Computed values

According to r2SCAN meta-GGA, HgZn3STe3 (R3m) has a frequency of the lowest Γ-point optical mode (negative values denote imaginary frequencies) of 21.34 cm^-1.
At the r2SCAN meta-GGA level, TiV2Sb (Ama2) shows a crystallographic density D_x of 7.194 g/cm^3, an average nearest-neighbour interatomic distance of 2.562 Å, an a-axis lattice constant of 5.022 Å, a cell length b of 7.049 Å, a cell length c of 7.081 Å and a V-site bond length averaged over the 14 nearest neighbours of 2.906 Å.
According to r2SCAN meta-GGA, BaSrNb2O6 (Fm-3m) (7.5 GPa) has an a-axis lattice constant of 8.039 Å, a crystallographic density D_x of 6.478 g/cm^3, an average nearest-neighbour interatomic distance of 2.176 Å, a shortest Ba nearest-neighbour distance of 2.842 Å, a longest Ba–X distance (X = first-shell neighbor) of 2.842 Å and a ΔV/V of -3.622 %.
According to DFT (PBEsol), AlB2-type HfB2 (P6/mmm) (remark: doubtful: two programs disagree under PBEsol) has a c-axis resistivity due to electron-phonon scattering at 300 K of 5.502 μΩ-cm. As measured, HfB2 (P6/mmm) has a resistivity of 10 μΩ cm.